Relaxed structures from a DFT study of these cases:
- solid V(C16H22Si2) (C16H22Si2 has SMILES C[Si](C)(c1ccccc1)[Si](C)(C)c1ccccc1); molecular crystal
- gaseous V(C16H22Si2) (C16H22Si2 has SMILES C[Si](C)(c1ccccc1)[Si](C)(C)c1ccccc1)

They can include metastable forms, forms that only their symmetry keeps from distorting, and reference structures, such as a clean host or a free molecule. Many lattices were held, and may come from another functional.

The crystal (V(C16H22Si2), net moment 4 μB), relaxed in rev-vdW-DF2 with the lattice free:
{"group": "Pnma", "cell": {"a": 13.195, "b": 11.802, "c": 9.761}, "sites": [["C", "4c", 0.0038, 0.25, 0.6225], ["C", "4c", 0.038, 0.25, 0.1747], ["C", "4c", 0.1515, 0.75, 0.586], ["C", "4c", 0.1815, 0.25, 0.3968], ["C", "8d", 0.0363, 0.6458, 0.4306], ["C", "8d", 0.074, 0.1456, 0.229], ["C", "8d", 0.1131, 0.6458, 0.5339], ["C", "8d", 0.1279, 0.1191, 0.8415], ["C", "8d", 0.1455, 0.1457, 0.3387], ["C", "8d", 0.1655, 0.619, 0.0776], ["H", "4c", 0.0189, 0.75, 0.9063], ["H", "4c", 0.2079, 0.75, 0.6679], ["H", "8d", 0.0058, 0.5646, 0.3956], ["H", "8d", 0.0452, 0.0655, 0.1889], ["H", "8d", 0.0627, 0.1146, 0.9118], ["H", "8d", 0.1151, 0.6088, 0.9883], ["H", "8d", 0.1186, 0.6248, 0.1709], ["H", "8d", 0.1296, 0.0404, 0.7806], ["H", "8d", 0.1399, 0.5657, 0.5765], ["H", "8d", 0.1704, 0.0646, 0.3813], ["H", "8d", 0.1974, 0.1212, 0.9044], ["H", "8d", 0.211, 0.541, 0.086], ["Si", "4c", 0.1236, 0.25, 0.7306], ["Si", "4c", 0.2468, 0.75, 0.0651], ["V", "4c", 0.0154, 0.25, 0.3984]]}

A free molecule (16 C, 22 H, 2 Si and 1 V atoms, net moment 1 μB), relaxed in rev-vdW-DF2:
41
pbc="F F F"
H 3.23 -0.066 2.516
H 3.846 1.058 1.275
H 3.366 -0.588 0.818
H 1.11 2.056 3.363
H 1.738 3.168 2.117
H 0.009 2.772 2.159
H 2.14 1.163 -3.292
H 2.819 0.028 -2.097
H 3.23 1.752 -2.008
H 0.02 3.285 -2.445
H -0.538 3.389 -0.756
H 1.122 3.862 -1.166
H -2.682 -3.307 1.573
H -3.297 -2.614 -1.703
H -0.312 -3.894 0.965
H -3.273 -0.931 2.148
H -0.914 -3.216 -2.239
H -3.875 -0.253 -1.057
H 1.449 -2.126 0.917
H -1.522 0.848 2.104
H 0.88 -1.484 -2.118
H -2.091 1.49 -0.931
C 3.11 0.261 1.47
C 1.017 2.356 2.306
C 2.415 1.044 -2.231
C 0.323 3.139 -1.395
C -1.906 -2.541 1.595
C -2.523 -1.846 -1.692
C -0.566 -2.872 1.252
C -2.24 -1.197 1.921
C -1.175 -2.186 -1.995
C -2.849 -0.51 -1.326
C 0.437 -1.858 1.226
C -1.235 -0.185 1.894
C -0.155 -1.192 -1.924
C -1.826 0.482 -1.257
C 0.12 -0.493 1.537
C -0.458 0.159 -1.544
Si 1.356 0.892 1.161
Si 0.93 1.373 -1.111
V -1.228 -1.217 -0.027

A free molecule (16 C, 22 H, 2 Si and 1 V atoms, net moment 1 μB), relaxed in rev-vdW-DF2:
41
pbc="F F F"
H 3.059 0.541 2.85
H 3.657 1.617 1.559
H 3.506 -0.129 1.263
H -0.534 2.644 1.811
H 0.493 2.24 3.211
H 1.087 3.354 1.956
H 2.643 -0.58 -1.799
H 3.388 1.026 -1.93
H 2.269 0.464 -3.195
H 0.624 3.063 -2.829
H -0.047 3.515 -1.243
H 1.704 3.63 -1.528
H -2.22 -3.686 1.361
H -3.724 -2.133 -1.395
H 0.093 -3.865 0.391
H -2.97 -1.526 2.414
H -1.575 -2.923 -2.44
H -3.859 0.179 -0.413
H 1.633 -1.901 0.437
H -1.44 0.443 2.473
H 0.426 -1.435 -2.479
H -1.863 1.676 -0.438
C 3.035 0.731 1.765
C 0.5 2.438 2.127
C 2.46 0.46 -2.11
C 0.806 3.029 -1.742
C -1.532 -2.842 1.427
C -2.865 -1.463 -1.452
C -0.223 -2.943 0.882
C -1.956 -1.619 2.023
C -1.649 -1.909 -2.044
C -2.941 -0.155 -0.9
C 0.651 -1.817 0.909
C -1.076 -0.5 2.059
C -0.511 -1.053 -2.069
C -1.797 0.695 -0.916
C 0.238 -0.567 1.489
C -0.553 0.258 -1.491
Si 1.26 0.993 1.175
Si 1.027 1.245 -1.161
V -1.223 -1.197 -0.007
